At the r2SCAN meta-GGA level, Mn3Fe3OsN7 (R3) (remark: the magnetic order is undecided) shows a largest local moment of 3.10 Bohr magnetons, a magnetization of 0.09 T and a spin polarization ratio at the Fermi energy (absolute value) of 5 %.
According to r2SCAN meta-GGA, HfFeSn (P63mc) has a largest local moment of 2.48 Bohr magnetons, a magnetization of 0.00 T, a spin polarization ratio at the Fermi energy (absolute value) of 0.00 % and an energy change from FM to the most stable non-FM ordering of -62 meV per magnetic atom.
At the r2SCAN+U level, NaNd2FeO6 (Cm) (remark: 4f moments left out) shows a largest local moment of 3.16 Bohr magnetons and a magnetization of 0.00 T.
According to r2SCAN meta-GGA, Ni4O7 (P3m1) has a largest local moment of 0.54 Bohr magnetons, a magnetization of 0.00 T and an energy change from FM to the most stable non-FM ordering of -300 meV per magnetic atom.
According to DFT (PBEsol), Pd₂₅V₅Te₈ (I4/m) has a largest local moment of 0.71 Bohr magnetons, a magnetization of 0.00 T, a spin polarization ratio at the Fermi energy (absolute value) of 0.00 % and an energy change from FM to the most stable non-FM ordering of -8 meV per magnetic atom.
At the r2SCAN meta-GGA level, Co₃FeTi₂Ge₂ (Pn3̄m) (remark: the magnetic order is undecided) shows a largest local moment of 1.29 Bohr magnetons, a magnetization of 0.36 T, a spin polarization ratio at the Fermi energy (absolute value) of 96 % and an energy change from FM to the most stable non-FM ordering of -1 meV per magnetic atom.
According to r2SCAN+U, Ba₃CdFe₄S₈O₃₂ (P1) (remark: the magnetic order is undecided) has a largest local moment of 3.48 Bohr magnetons, a magnetization of 0.14 T and an energy change from FM to the most stable non-FM ordering of 0.0 meV per magnetic atom.
According to r2SCAN meta-GGA, GaMnN₂ (Pna2₁) has a largest local moment of 3.15 Bohr magnetons, a magnetization of 0.00 T and an energy change from FM to the most stable non-FM ordering of -27 meV per magnetic atom.
According to r2SCAN+U, Li2FeAlO4 (I-4) has a largest local moment of 3.80 Bohr magnetons, a magnetization of 0.00 T and an energy change from FM to the most stable non-FM ordering of -2 meV per magnetic atom.
In experiments on MnO (Fm-3m), the ordered moment is 5 μB (for Mn, neutron diffraction). According to r2SCAN+rVV10, manganosite (MnO) has a largest local moment of 4.16 Bohr magnetons, a magnetization of 0.00 T and an energy change from FM to the most stable non-FM ordering of -123.2 meV per magnetic atom.
At the r2SCAN meta-GGA level, Ti₉O₁₇ (Cm) (remark: the magnetic order is undecided) shows a largest local moment of 0.16 Bohr magnetons, a magnetization of 0.00 T, a spin polarization ratio at the Fermi energy (absolute value) of 5 % and an energy change from FM to the most stable non-FM ordering of 0.0 meV per magnetic atom.
According to r2SCAN meta-GGA, Co₅LaSi₃ (Cmcm) has a largest local moment of 1.54 Bohr magnetons, a magnetization of 0.00 T, a spin polarization ratio at the Fermi energy (absolute value) of 0.00 % and an energy change from FM to the most stable non-FM ordering of -11 meV per magnetic atom.
At the r2SCAN0 level, Zr₅MgBa₂₄O₃₆ (P1̄) (remark: the magnetic order is undecided) shows a largest local moment of 0.80 Bohr magnetons and a magnetization of 0.02 T.
According to r2SCAN+rVV10, Mo₂V₂K₂SiO₁₂ (P2₁2₁2₁) has a largest local moment of 1.35 Bohr magnetons, a magnetization of 0.00 T and an energy change from FM to the most stable non-FM ordering of -6 meV per magnetic atom.
According to r2SCAN+U, Mg₄CuO₅ (C2/m) has a largest local moment of 0.69 Bohr magnetons, a magnetization of 0.00 T and an energy change from FM to the most stable non-FM ordering of -1 meV per magnetic atom.
According to r2SCAN meta-GGA, La4Co3Si3 (Amm2) (remark: the magnetic order is undecided) has a largest local moment of 1.53 Bohr magnetons, a magnetization of 0.01 T, a spin polarization ratio at the Fermi energy (absolute value) of 33 % and an energy change from FM to the most stable non-FM ordering of -2 meV per magnetic atom.
At the r2SCAN+U level, MoNi₂O₆ (P321) shows a largest local moment of 1.60 Bohr magnetons, a magnetization of 0.26 T and an energy change from FM to the most stable non-FM ordering of 12 meV per magnetic atom.
According to r2SCAN meta-GGA, Pa₂KP₃ (P3̄m1) (remark: the magnetic order is undecided) has a largest local moment of 0.08 Bohr magnetons, a magnetization of 0.02 T, a spin polarization ratio at the Fermi energy (absolute value) of 8 % and an energy change from FM to the most stable non-FM ordering of 1 meV per magnetic atom.
According to r2SCAN+rVV10, TcBi₃₀PbSe₄₀S₈ (P1) (remark: the magnetic order is undecided) has a largest local moment of 1.96 Bohr magnetons, a magnetization of 0.01 T and an energy change from FM to the most stable non-FM ordering of 0.0 meV per magnetic atom.
According to DFT (PBEsol), Ga₅Co₂LiK (I4/mcm) (remark: the magnetic order is undecided) has a largest local moment of 0.36 Bohr magnetons, a magnetization of 0.05 T, a spin polarization ratio at the Fermi energy (absolute value) of 3 % and an energy change from FM to the most stable non-FM ordering of 0.0 meV per magnetic atom.
At the r2SCAN+U level, InFe₁₅YSi₁₅O₄₈ (P1) (remark: the magnetic order is undecided) shows a largest local moment of 3.49 Bohr magnetons, a magnetization of 0.05 T and an energy change from FM to the most stable non-FM ordering of -3 meV per magnetic atom.
At the r2SCAN meta-GGA level, Al₇FeAg₁₆B₈O₃₂ (P1) (remark: the magnetic order is undecided) shows a largest local moment of 3.63 Bohr magnetons, a magnetization of 0.08 T and an energy change from FM to the most stable non-FM ordering of 0.0 meV per magnetic atom.
At the r2SCAN meta-GGA level, Ru₁₃Ti₈Ge₇ (R3m) (remark: the magnetic order is undecided) shows a largest local moment of 1.19 Bohr magnetons, a magnetization of 0.06 T, a spin polarization ratio at the Fermi energy (absolute value) of 77 % and an energy change from FM to the most stable non-FM ordering of 0.0 meV per magnetic atom.
According to r2SCAN meta-GGA, CaBa (P4/mmm) has a largest local moment of 0.23 Bohr magnetons, a magnetization of 0.00 T, a spin polarization ratio at the Fermi energy (absolute value) of 0.00 % and an energy change from FM to the most stable non-FM ordering of -18 meV per magnetic atom.